Calculated properties

DFT (r2SCAN) predicts that chalcopyrite CdP2Sn(103) (I-42d) has a surface formation energy of 0.73 J/m2. DFT (r2SCAN) gives the (110) surface of Ag2BiZn2AlTe2O12 (I41/acd) a surface formation energy of 1.25 J/m2. DFT (r2SCAN) predicts that the (110) surface of YTaIr2Sb2 (I-42d) has a surface formation energy of 1.69 J/m2. r²SCAN+rVV10 predicts that Li3Lu3Pb2Te8(10-14) (R-3m) has a surface formation energy of 0.74 J/m2. DFT (r2SCAN) predicts that CaInLiPbSe4(110) (Imma) has a surface formation energy of 0.29 J/m2. DFT (r2SCAN) predicts that AlGaRb2Sn4(103) (I-42d) (remark: perhaps lowered by a distortion) has a surface formation energy of 0.42 J/m2. DFT (r2SCAN) gives shandite-type Pb2Pd3S2(0001) a surface formation energy of 0.42 J/m2. r²SCAN+rVV10 predicts that As2CaIn4Sb2Sr(100) (P21/m) (alt. termination) has a surface formation energy of 0.73 J/m2. DFT (r2SCAN) predicts that the (001) surface of BaMgPt2O6 (Cmcm) has a surface formation energy of 0.84 J/m2. DFT (r2SCAN) gives As2Cs2O16SnTiW2(001) (P1) (remark: may be polar) a surface formation energy of 0.73 J/m2. DFT (r2SCAN) gives the (001) surface of Ni4SiB (Pm) (no spin) a surface formation energy of 2.33 J/m2. DFT (r2SCAN) gives theta-Ni2Si(10-13) (spin-unpolarized) a surface formation energy of 1.99 J/m2. DFT (r2SCAN) gives the (111) surface of pyrochlore Bi2Sn2O7 (Fd-3m) (remark: may be polar) a surface formation energy of 1.31 J/m2. DFT (r2SCAN) predicts that Ti3Zr(11-20) (P6/mmm) has a surface formation energy of 1.97 J/m2. DFT (r2SCAN) gives O6PbSn2(311) (Pbcn) a surface formation energy of 1.31 J/m2. DFT (r2SCAN) predicts that the (001) surface of Sr3LaTi4N8 (P21/m) has a surface formation energy of 0.81 J/m2. r²SCAN+rVV10 gives LiNaTe6(10-12) (P3m1) a surface formation energy of 0.34 J/m2. DFT (r2SCAN) predicts that Ge2Mn3Sn(10-10) (P6/mmm) has a surface formation energy of 1.11 J/m2. DFT (r2SCAN) gives the (001) surface of Cu2HgTiS4 (P-42m) (remark: may be polar) a surface formation energy of 0.54 J/m2. DFT (r2SCAN) predicts that AlGaSiY(151) (Cmcm) has a surface formation energy of 0.83 J/m2. r²SCAN+U predicts that the (10-1) surface of Bi2MnTiO6 (P21) has a surface formation energy of 0.71 J/m2. DFT (r2SCAN) predicts that PtSe(102) (P42/mmc) (remark: may be polar) has a surface formation energy of 0.85 J/m2. DFT (r2SCAN) gives Al11GaO17(0001) (P63/mmc) a surface formation energy of 0.86 J/m2. DFT (r2SCAN) gives LuSc5Te10Tl2(100) (C2/m) a surface formation energy of 0.26 J/m2.